Computed values

crystal	space group	system	theory	remark	result
Ru4C2SSe	P-6m2, No. 187	-	MACE-MPA-0 (machine-learned potential)	-	volume 13.1 A^3/atom
ZrIrAgIn	F-43m	on the lattice of ZrIrCuIn	DFT-LDA	-	calculated Eg 0.00 eV
LuNbGe4	Amm2, No. 38	-	r2SCAN meta-GGA	without LO-TO splitting	highest-frequency Γ mode without LO–TO splitting 241 cm^-1
B3N2P	C222, No. 21	-	DFT (PBEsol)	-	polycrystalline P-wave velocity 13.46 km/s; speed of sound (shear waves, polycrystal) 8.655 km/s; Debye characteristic temperature from elastic data 1435 K
Hf2PdGa	Fm-3m	-	vdW-DF3-opt2	-	formation energy from the elements -0.46 eV atom⁻¹
HfSnS3Se	Cm	on the lattice of HfPtS3Se	r²SCAN+D3(BJ)	-	min. optical phonon freq. at Γ (imag. as negative) 34.50 cm^-1
Mg2LaGdSc4Pt4	C2/m, No. 12	-	HSE12s	doubtful: it includes the strain energy of another functional's geometry	mixing enthalpy with respect to P-3m1 MgLaSc2Pt2 and P-3m1 MgGdSc2Pt2 3.134 meV atom⁻¹
GeCl3	R-3, No. 148	-	r²SCAN+D3(BJ)	-	formation energy from the elements -1.07 eV atom⁻¹
LaTlS2	R3m, No. 160	-	r2SCAN meta-GGA	-	formation energy from the elements -1.73 eV atom⁻¹
MgAg2TiS4	I-4	-	PBEsol+DMFT	-	long-time d-shell moment in the paramagnet (maximum over sites) 0.000 μB; largest instantaneous d-shell magnetic moment 1.474 μB
Ta2W3Mo2	R-3m, No. 166	-	r2SCAN meta-GGA	-	formation energy from the elements -0.13 eV atom⁻¹
Li2BaSrP2	P-3m1, No. 164	-	N12	-	min. optical phonon freq. at Γ (imag. as negative) 72.90 cm^-1
Ti2VC	P6_3/mmc, No. 194	-	SCAN+rVV10	-	DOS near EF (about ±0.2 eV) 1.012 states/eV per atom
B3P2Sb	P3m1, No. 156	+1.5% biaxial (0001) strain at constant perpendicular cell length	AM05	-	total energy per atom referenced to zero strain 6.630 meV atom⁻¹; average in-plane normal stress (+ tensile, − compressive) 5.128 GPa
rock-salt magnesium selenide	Fm-3m, No. 225	biaxially strained by +1.5% in the (110) plane	DFT-LDA	-	total energy per atom referenced to zero strain 3.658 meV atom⁻¹; average in-plane normal stress (+ tensile, − compressive) 2.119 GPa
CaLaPdAu	Amm2, No. 38	-	DFT (PBEsol)	without LO-TO splitting	highest-frequency Γ mode without LO–TO splitting 178 cm^-1